Computed values

Calculations on the (001) surface plane of wulfenite (PbMoO4) (slab thickness = 9.0 Å) with r²SCAN+rVV10 yield an EA of 4.35 eV.
Calculations on the monoclinic ordered Hf0.5Zr0.5O2(001) surface (No. 4) (slab thickness = 10.4 Å) with PBEsol yield an EA of 1.51 eV.
With RPBE, we obtain for the rhombohedral ordered Mg0.5Zn0.5Se(11-20) surface (No. 160) (slab thickness = 4.0 Å) an EA of 3.18 eV.
Calculations on an ultrathin sheet of orthorhombic ordered SnS0.5Se0.5 (No. 26) (N = 2 layers) with PBE0@PBE (remark: doubtful) yield an EA of 3.06 eV.